{"formula": "HfSiO4 (110) (I41/amd) covered by AlGaN2 (100) (Pmc21) [wurtzite (11-20)]", "xc": "r²SCAN+rVV10", "work of separation [J/m^2]": 1.28, "shortest nearest-neighbour distance across the interface [Å]": 1.79, "interfacial dipole energy [eV]": -0.52}
{"formula": "CaSnF6 (01-12) (R-3) covered by ThNi2 (10-11) (P6/mmm)", "xc": "r²SCAN+rVV10", "shortest nearest-neighbour distance across the interface [Å]": 2.32, "interfacial dipole energy [eV]": -1.00}
{"formula": "Cu3Ga gate on amorphous HfO2", "xc": "r²SCAN with HSE06 band edges", "remark": "a learned potential made the glass; doubtful", "barrier height Φ_Bp [eV]": 3.855}
{"formula": "amorphous B0.8Dy0.2O1.5/4H-SiC gate stack", "xc": "r²SCAN with hybrid band edges", "remark": "a learned potential made the glass; 4f levels left out", "VBM of 4H-SiC relative to B0.8Dy0.2O1.5 [eV]": 3.09}
{"formula": "Mo3B2 (100) (P4/mbm) covered by Ta3Al2C (100) (P4132)", "xc": "r²SCAN+rVV10", "work of separation [J/m^2]": 5.39, "shortest nearest-neighbour distance across the interface [Å]": 1.55, "V_CPD [eV]": 0.30}
{"formula": "Mo contact to diamond (110)", "xc": "r²SCAN with HSE06 band edges", "remark": "this method failed its lab check", "barrier height Φ_Bn [eV]": 4.27, "barrier height Φ_Bp [eV]": 1.03}
{"formula": "NaHoS2 (10-14) (R-3m) covered by Sr3Sn2O7 (100) (Cmcm)", "xc": "r²SCAN+rVV10", "work of separation [J/m^2]": 1.41, "shortest nearest-neighbour distance across the interface [Å]": 2.27, "interfacial dipole energy [eV]": -2.68}
{"formula": "GdSi contact to BeTe (110)", "xc": "r2SCAN meta-GGA", "γ_int [J/m^2]": -0.71}
{"formula": "LaYO3 (110) (Pnma) covered by AlN (10-10) (P63mc)", "xc": "r²SCAN+rVV10", "work of separation [J/m^2]": 2.62, "shortest nearest-neighbour distance across the interface [Å]": 1.75, "interfacial dipole energy [eV]": 2.22}
{"formula": "RuAl(110) on ZrO2(101) (tetragonal zirconia structure)", "xc": "r²SCAN+rVV10", "interfacial separation [Å]": 1.28}
{"formula": "ScGe contact to 3C-SiC (001)", "xc": "r2SCAN meta-GGA", "γ_int [J/m^2]": 1.76}
{"formula": "Fd-3m Si(100) on I4/mcm KN3(001)", "xc": "r²SCAN+rVV10 with HSE06 band edges", "VBM of Si relative to KN3 [eV]": 2.06, "CBM of Si relative to KN3 [eV]": -2.35}
{"formula": "Rh contact to AlN (0001)", "xc": "r²SCAN with HSE06 band edges", "remark": "this method failed its lab check", "barrier height Φ_Bn [eV]": 3.13, "barrier height Φ_Bp [eV]": 2.48}
{"formula": "In0.6875Al0.3125As0.75Sb0.25/In0.9375Ga0.0625As0.8125Sb0.1875, coherently strained to (001)-oriented GaSb", "xc": "HSE06+SOC", "CBM of In0.9375Ga0.0625As0.8125Sb0.1875 relative to In0.6875Al0.3125As0.75Sb0.25 [eV]": -0.392, "VBM of In0.6875Al0.3125As0.75Sb0.25 relative to In0.9375Ga0.0625As0.8125Sb0.1875 [eV]": -0.066, "calculated bandgap of In0.6875Al0.3125As0.75Sb0.25 [eV]": 0.605, "calculated bandgap of In0.9375Ga0.0625As0.8125Sb0.1875 [eV]": 0.147}
{"formula": "WN (0001) (P-6m2) covered by ScAl3N4 (010) (Cm), which rearranged", "xc": "r²SCAN+rVV10", "remark": "an idealized interface; this method failed its lab check", "inverse interfacial capacitance density at fixed ionic positions [m²/F]": -0.9, "ΔEOT (frozen ions) [Å]": -0.3}
{"formula": "Sb_Si substitutional impurity at the Ti5Si3(0001)∥Si(111) interface", "case": "0.65×10¹⁴ per cm²", "xc": "r2SCAN meta-GGA", "remark": "an idealized interface; this method failed its lab check", "n-type SBH modulation by the interfacial dopant, relative to the undoped contact [eV]": -0.06}
{"formula": "amorphous Ta0.6Al0.4O2.1/InGaAs2 gate stack", "xc": "r²SCAN with hybrid band edges", "remark": "a learned potential made the glass; this method failed its lab check", "CBM of Ta0.6Al0.4O2.1 relative to InGaAs2 [eV]": 2.43, "VBM of InGaAs2 relative to Ta0.6Al0.4O2.1 [eV]": 3.416}
{"formula": "ScPd on H-terminated diamond(111)", "xc": "r²SCAN with HSE06 band edges", "remark": "this method failed its lab check", "barrier height Φ_Bn [eV]": 4.30, "barrier height Φ_Bp [eV]": 1.00}
{"formula": "amorphous Al0.8Sn0.2O1.37N0.15/GaN gate stack", "xc": "r²SCAN with hybrid band edges", "remark": "a learned potential made the glass", "VBM of GaN relative to Al0.8Sn0.2O1.37N0.15 [eV]": 0.832}
{"formula": "Re (0001)/Nb2C (0001)", "xc": "r²SCAN+rVV10", "work of separation [J/m^2]": 5.50, "min(W_sep, 2γ_metal) [J/m^2]": 5.50, "contact angle [°]": 44, "interfacial separation [Å]": 2.37}
{"formula": "Ta contact to AlP (001)", "xc": "r²SCAN with HSE06 band edges", "remark": "this method failed a lab check: a barrier's change between two contacts on one III–V crystal; this method failed a lab check: a barrier's change between two nitrides or other such compounds on Si or Ge", "barrier height Φ_Bn [eV]": 0.73, "barrier height Φ_Bp [eV]": 1.53}
{"formula": "Al(111) on BaF2(110) (fluorite structure)", "xc": "r²SCAN+rVV10", "interfacial separation [Å]": 2.18}
{"formula": "Ca2In contact to GaN (000-1)", "xc": "r2SCAN meta-GGA", "γ_int [J/m^2]": 1.15}
{"formula": "CuInTe2 (001) (I-42d)/CdSe (100) (F-43m) heterojunction, coincidence cell 2", "xc": "r²SCAN+rVV10", "remark": "not checked against measurements", "VBM of CuInTe2 relative to CdSe [eV]": 1.33, "CBM of CuInTe2 relative to CdSe [eV]": 0.70}
{"formula": "F interstitial at the NiGe(001)/Ge(001) interface", "case": "1.03×10¹⁴ per cm²", "xc": "HSE06 hybrid DFT", "remark": "another sort of site lies lower; the contact is strongly strained; an idealized interface; the same calculation in r2SCAN failed its lab check", "energy of an interstitial in bulk Ge relative to the main interface site [eV]": 1.81, "interfacial interstitial energy relative to the main interface site [eV]": 0.00, "E(interstitial in NiGe bulk) − E(main interface site) [eV]": 3.03}
{"formula": "GaN (110) (F-43m)/SiC (110) (F-43m) heterojunction", "xc": "r²SCAN+rVV10 with dielectric-dependent hybrid r²SCAN band edges", "VBM of GaN relative to SiC [eV]": -1.05, "lab value": "the interface of GaN with SiC: valence band offset = 0.48 eV (in size, (0001) face, type II, capacitance-voltage)"}
{"formula": "SrZrxHf1−xO3 (x = 0.75)/Sr0.5Pb0.5Hf0.75Ti0.25O3, coherently strained to (001)-oriented SrZr0.75Hf0.25O3", "xc": "a dielectric-dependent hybrid+SOC", "remark": "this method failed a lab check: barrier for electrons", "CBM of Sr0.5Pb0.5Hf0.75Ti0.25O3 relative to SrZr0.75Hf0.25O3 [eV]": -1.255}
{"formula": "SnO2 (100) (P42/mnm) covered by MoP (10-10) (P-6m2)", "xc": "r²SCAN+rVV10", "shortest nearest-neighbour distance across the interface [Å]": 1.59, "interfacial dipole energy [eV]": -1.00}
{"formula": "Ga2O3 (01-12) (R-3c)/Ge2ON2 (110) (Cmc21) heterojunction", "xc": "r²SCAN+rVV10 with HSE06 band edges", "VBM of Ga2O3 relative to Ge2ON2 [eV]": -0.40, "CBM of Ga2O3 relative to Ge2ON2 [eV]": -0.22}
{"formula": "In0.5Ga0.5As0.875P0.125/InP on InP(001)", "xc": "HSE06+SOC", "CBM of InP relative to In0.5Ga0.5As0.875P0.125 [eV]": 0.225, "VBM of In0.5Ga0.5As0.875P0.125 relative to InP [eV]": 0.412, "calculated bandgap of In0.5Ga0.5As0.875P0.125 [eV]": 0.747, "calculated bandgap of InP [eV]": 1.384}
{"formula": "CdPSe3 on In2Se3-tet", "xc": "r²SCAN+rVV10 with HSE06 band edges", "remark": "this method failed a lab check: barrier for holes", "VBM of In2Se3-tet relative to CdPSe3 [eV]": 0.733}
{"formula": "monolayer HfS2 on Fe(110)", "xc": "r²SCAN+rVV10 with HSE06 band edges", "remark": "this method failed a lab check: a barrier's change between two contacts, against spectra", "barrier height Φ_Bn [eV]": 0.341, "barrier height Φ_Bp [eV]": 1.712}